Simulation summary

We ran r2SCAN on r2SCAN+rVV10 geometries on a Hf atom (bonded to 4 O, and to 2 O of the surface) of intact adsorbed Hf(OiPr)4 on hydroxylated m-HfO2(-111) with terminal and bridging OH coverages of 2.3 and 2.3 nm⁻² (at a coverage of 0.57/nm²) and found that its ground-state q_Bader(Hf) is 2.62 e, its Bader charge on Hf in the core-hole state, including the charge of the hole is 2.77 e and its extra electrons in the adsorbate's Bader volumes with the core hole relative to the ground state (overestimate of charge transfer) is 0.27.